Simulation summary

- Ge2Pt2Y [P4/nmm, tetragonal], (001)-oriented surface, Y-terminated, with Ge beneath: r²SCAN work function 2.51 eV